HSE06 predicts that rhombohedral CaMgPH in R3̄m has a calculated bandgap of 2.05 eV.
HSEsol predicts that hexagonal TaAu₂Al intermetallic in P6₃/mmc (keeping the ZrAu₂Al lattice) has a calculated bandgap of 0.00 eV.
HSE06 gives orthorhombic YIrAl₂ intermetallic in Cmcm a calculated bandgap of 0.00 eV.
HISS predicts that LiGaSTe in I212121 has a calculated bandgap of 3.37 eV.
optB88-vdW gives rhombohedral Sb2Te3 in R-3m (-0.8% uniaxial strain along [1-100]) (remark: doubtful: the gap is so narrow that the bands may be crossed or inverted) a calculated bandgap of 0.03 eV. In the lab, unstrained Sb2Te3 (rhombohedral, R-3m) shows a band gap of 0.3 eV.
LDA gives Si2GeSn in R-3m (remark: doubtful: so small a gap may close between the k-points) a calculated bandgap of 0.02 eV.
HSE06 gives tetragonal barium gallium silicide (BaGa₄Si₃) in P4/mmm a calculated bandgap of 0.00 eV.
revPBE0 gives tetragonal Cd₂SnGeP₄ in I4̄ a calculated bandgap of 2.08 eV.